bare (0001)-oriented ruthenium surface, Ti atom (in C4H12N2Ti; bonded to 2 N, and to 4 Ru of the surface) of the adsorbed product of the step Ti(NMe2)3* → Ti(NMe2)2* + NMe2* (earlier: Ti(NMe2)4 dissociates at its bond to NMe2), coverage 0.99 per nm² / PBEsol ΔSCF on r2SCAN+rVV10 geometries (remark: its lab check passed, but had no case like this; its calibration, in a metal, may not carry over; the product may have lower forms; less sure for a transition metal in a compound) / Ti 2p3/2 core-level binding energy relative to EF (calibrated against one experimental peak): 454.20 eV